At the r²SCAN+rVV10 level, the etch step (*Ge)(*Si)(*SiCl)SiCl + HCl(g) → (*Ge)(*Si)SiCl2 + *SiHCl (HCl breaking the Si-Si dimer bond; Ge in place of one of the site's Si neighbours) on Si(100)-(2×1), with one Cl on each dimer atom (1.18 nm² cell) shows a Si-Cl distance at the transition state (a bond that the reaction forms) of 3.11 Å, a Si-H distance at the transition state (a bond that the reaction forms) of 1.75 Å, a Cl-H distance at the transition state (a bond that the reaction breaks) of 1.81 Å, a Si-Si distance at the transition state (a bond that the reaction breaks) of 2.93 Å and a lower bound on the transition state's imaginary frequency of 695 cm-1.

According to r²SCAN+rVV10, the etch step (*CH2)2(*O)SiF + HCl(g) → (*CH2)(*O)SiClF + *CH3 (HCl breaking the Si-C back bond; CH2 in place of two of the site's O neighbours) on OH-terminated α-cristobalite SiO₂(101) (4.9 single silanols/nm²) (1.63 nm² surface cell) has a Si-Cl distance at the transition state (a bond that the reaction forms) of 2.86 Å, a C-H distance at the transition state (a bond that the reaction forms) of 1.14 Å, a Cl-H distance at the transition state (a bond that the reaction breaks) of 1.99 Å, a Si-C distance at the transition state (a bond that the reaction breaks) of 2.19 Å and a lower bound on the transition state's imaginary frequency of 146 cm-1.

At the r²SCAN+rVV10 level, the etch step (*Si)SiCl3 + HCl(g) → *SiH + SiCl4(g) (HCl breaking the last Si-Si back bond; once the site has reacted with 2 Cl2) on Si₀.₅Ge₀.₅(100) (2×1) reconstruction with one Cl on each atom of the dimers (1.22 nm² surface cell) (remark: includes the strain of a crowded layer; one random arrangement of the alloy; other bonds change too; the saddle covers only a later part of the step) shows a Si-Cl distance at the transition state (a bond that the reaction forms) of 2.78 Å, a Si-H distance at the transition state (a bond that the reaction forms) of 1.68 Å, a Cl-H distance at the transition state (a bond that the reaction breaks) of 1.68 Å, a Si-Si distance at the transition state (a bond that the reaction breaks) of 5.23 Å and a lower bound on the transition state's imaginary frequency of 546 cm-1.

According to r²SCAN+rVV10, the etch step (*N)2(*NH)Si(OH) + HCl(g) → (*N)2(*NH)SiCl + H2O(g) (HCl replacing OH) on β-Si₃N₄(0001) with 6.0 × 10¹⁴ OH/cm² and 6.0 × 10¹⁴ NH/cm² (1.50 nm² surface cell) (remark: the surface is metastable, as it has a lower form) has a Si-Cl distance at the transition state (a bond that the reaction forms) of 2.29 Å, a O-H distance at the transition state (a bond that the reaction forms) of 0.97 Å, a Cl-H distance at the transition state (a bond that the reaction breaks) of 2.12 Å and a Si-O distance at the transition state (a bond that the reaction breaks) of 2.37 Å.